Simulation summary

Formula & Space group & Case & Theory & Remark & Calculated band gap [eV] \\
\hline
Nb$_{3}$Al$_{2}$Mo$_{4}$ & P$\bar{3}$m1 & - & HSE06 hybrid DFT & - & 0.00 \\
NbTa$_{2}$W$_{8}$ & C2/m & - & HSE06 hybrid DFT & - & 0.00 \\
Fe2Ir4Au3 & C2/m & - & HSE06 hybrid DFT & - & 0.00 \\
In$_{3}$Al$_{3}$P$_{2}$Sb$_{3}$As & P1 & at the lattice parameters of In$_{3}$Ga$_{3}$P$_{2}$Sb$_{3}$As & HSE06 hybrid DFT & - & 1.10 \\
HfBi & P63/mmc & - & DFT (PBEsol) & - & 0.00 \\
LaHgGa & P6$_{3}$/mmc & - & WC & - & 0.00 \\
HfPt7 & Fm-3m & - & MN12-SX & - & 0.00 \\
C$_{6}$H$_{8}$N$_{2}$O$_{3}$ & C2/c & pressurized to 3 GPa & rev-vdW-DF2 & - & 3.01 \\
Zr2Ti2Ru3N7 & R3m & -1.5% biaxial strain in the (0001) plane & HSE06 hybrid DFT & - & 0.00 \\
YZrNO2 & I212121 & at 4 GPa & r2SCAN meta-GGA & - & 2.73 \\
Ta$_{3}$TiW$_{2}$C$_{3}$ & P3m1 & - & BEEF-vdW & - & 0.00 \\
MgCd$_{2}$Zn$_{4}$Te$_{7}$ & R3m & (0001) in-plane biaxial strain of +1.5%, no out-of-plane cell relaxation & BEEF-vdW & - & 0.82 \\
BaCoC$_{2}$O$_{6}$ & R$\bar{3}$m & antiferromagnetic order between adjacent (10$\bar{1}$1) planes & DFT (PBEsol) & doubtful: the cells may be in different spin or electronic states, so their differences needn't come from the stated change & 0.23 \\
Mo$_{2}$SSe$_{3}$ & Cm & - & HSE06+D3 & - & 1.41 \\
Lu3NiGa2Al3 & P-62m & - & HSE06 hybrid DFT & - & 0.00 \\
BiAlB$_{2}$O$_{6}$ & C2 & shear strain of +3.38% between the [100] and [010] directions & PBE0@PBE & - & 6.35 \\
Pt$_{12}$AlSi$_{3}$ & P4/mmm & - & HSE06 hybrid DFT & - & 0.00 \\
YSc4AlN6 & P3m1 & - & GW (G0W0@HSE06) & - & 1.19 \\
MgTiN$_{2}$ & I$\bar{4}$2d & - & HSE06 hybrid DFT & - & 3.35 \\
Sr$_{2}$Au$_{6}$Ge & Fm$\bar{3}$m & at the lattice parameters of Sr$_{2}$Au$_{6}$Sn & r2SCAN meta-GGA & - & 0.00 \\
TaW$_{3}$S$_{4}$Se$_{4}$ & Imm2 & biaxial ε$_{∥}$ = -2.4%, (010) plane & r2SCAN+D3(BJ) & - & 0.00 \\
ZrTi3Bi2P2 & P3m1 & - & HSE06 hybrid DFT & - & 0.00 \\
Ga4AlAs3Sb2 & Imm2 & at 0.5 GPa & DFT (PBEsol) & - & 0.23 \\
Sr$_{2}$Ni$_{6}$Sn & C2/m & - & SOGGA11 & - & 0.00 \\